Calculated properties

Task: estimate the SCAN result for Li2Mg2SbAs (P4mm).
Answer: CBM effective mass 0.31 m₀

Task: estimate the r2SCAN meta-GGA result for InAl2SbAs2 (#8).
Answer: CBM effective mass 0.10 m₀

Q: What does DFT (PBEsol) give for Ca2MgH6 (P-3m1) (remark: doubtful)?
A: The CBM effective mass is 0.43 m₀.

Q: What does DFT (PBEsol) give for the barium titanium fluoride BaTiF6 (#67) (remark: doubtful)?
A: The CBM effective mass is 4.91 m₀.

Task: estimate the r2SCAN+D3(BJ) result for ordered NaBeSb0.5As0.5 (#187) (1:1 superlattice).
Answer: CBM effective mass 0.49 m₀

Task: estimate the r2SCAN meta-GGA result for Zn2Cd4Te5Se (#8).
Answer: CBM effective mass 0.10 m₀

Q: What does r2SCAN meta-GGA give for ordered Ge0.125Si0.875C (#216)?
A: The CBM effective mass is 0.31 m₀.

Q: What does SOGGA11 give for Ga2AlPAs2 (#8) (remark: doubtful)?
A: The CBM effective mass is 0.29 m₀.

Task: estimate the r2SCAN+rVV10 result for the calcium cadmium telluride Ca4CdTe5 (#139) (remark: doubtful).
Answer: CBM effective mass 1.13 m₀

Q: What does DFT (PBEsol) give for SnHgZn3S3Te2 (#8) (remark: doubtful)?
A: The CBM effective mass is 0.23 m₀.

Task: estimate the r2SCAN meta-GGA result for ordered GaAs0.25P0.5Sb0.25 (#82).
Answer: CBM effective mass 0.10 m₀

Task: estimate the DFT (PBEsol) result for the rubidium mercury bismuth bromide RbHgBiBr6 (#149).
Answer: CBM effective mass 0.71 m₀

Q: What does rMGGAC give for Mg3BeN2O (P4/mmm)?
A: The CBM effective mass is 0.29 m₀.

Task: estimate the DFT-LDA result for the Zr-Au-Al compound ZrAuAl (#216).
Answer: CBM effective mass 0.30 m₀

Q: What does HSEsol give for the sodium thallium bromide Na3Tl2Br5 (#12) (remark: doubtful)?
A: The CBM effective mass is 0.76 m₀.

Q: What does TM give for the cesium thallium tantalum selenide Cs2TlTaSe4 (#121)?
A: The CBM effective mass is 0.96 m₀.

Q: What does HISS give for the strontium titanium lead oxide Sr2TiPbO6 (#12)?
A: The CBM effective mass is 0.40 m₀.

Task: estimate the r2SCAN meta-GGA result for Hf2GePtS8 (C2/m).
Answer: CBM effective mass 0.40 m₀

Q: What does DFT (PBEsol) give for the barium indium selenide BaIn2Se4 (#97) (remark: doubtful)?
A: The CBM effective mass is 0.32 m₀.

Q: What does optB88-vdW give for As4Se3SCl4 (#8)?
A: The CBM effective mass is 0.52 m₀.

Q: What does r2SCAN+D3(BJ)-ATM give for SrCaMgN6C6O6 (R3) (remark: doubtful)?
A: The CBM effective mass is 2.08 m₀.

Task: estimate the DFT (PBEsol) result for Sr2ScO3H (I4mm) (remark: doubtful).
Answer: CBM effective mass 2.11 m₀

Task: estimate the r2SCAN meta-GGA result for Ga2Al4P3As3 (#156).
Answer: CBM effective mass 0.30 m₀

Q: What does r2SCAN+D3(BJ)-ATM give for the sodium palladium oxide Na2PdO2 (#36) (remark: doubtful)?
A: The CBM effective mass is 1.45 m₀.